Computed values

ErNiH3 in Pm-3m
functional: r2SCAN, harmonic
band-edge frequency ratio f_upper/f_lower of the first phononic bandgap calculated with r2SCAN (1 if no gap exists): 2.55
maximum phonon frequency (r2SCAN): 1401 cm-1
r2SCAN frequency of the lowest optical mode at Γ (negative values denote imaginary frequencies): 96 cm-1
hydrogen phonon band centre ωav from r2SCAN: 882 cm-1